First-principles data

Crystal & Case & Functional & Remark & Result \\
\hline
Ta-doped Σ13 (510)[001] symmetric tilt GB in fcc Cu & dopant on Cu site, 3.07 dopant atoms/nm² & LAK + Landauer transport & the same calculation in r2SCAN missed its lab check on pure metals' clean boundaries; may not be converged & additional specific resistance due to the solute 0.347 fΩ m²; area-specific resistance 0.462 fΩ m²; ⟨R⟩, average electron reflection probability 34.3 %; Landauer–Büttiker conductance per unit area 0.7407 ×10¹⁵ S/m² \\
O at the asymmetric 52.2° grain boundary (3 -4 0)/(2 -11 10) (Σ75) in fcc Ir & lowest arrangement found, 1.8 solute atoms per nm² & PBEsol + spin-orbit coupling + Landauer transport & the same calculation in r2SCAN missed its lab check on pure metals' clean boundaries; the solute changed the boundary's structure & additional specific resistance due to the solute 0.066 fΩ m²; area-specific resistance 0.678 fΩ m²; mean reflection coefficient for electrons arriving from the (3 -4 0) grain 57.0 %; mean reflection coefficient for electrons arriving from the (2 -11 10) grain 56.5 %; Landauer–Büttiker conductance per unit area 0.8371 ×10¹⁵ S/m² \\
fcc Rh Σ11 (113)[1-10] symmetric tilt GB with Mg at the boundary & dopant on Rh site, 2.78 dopant atoms/nm² & r2SCAN + Landauer transport & this method missed its lab check on pure metals' clean boundaries; may not be converged & additional specific resistance due to the solute 0.196 fΩ m²; area-specific resistance 0.391 fΩ m²; ⟨R⟩, average electron reflection probability 48.0 %; Landauer–Büttiker conductance per unit area 1.229 ×10¹⁵ S/m² \\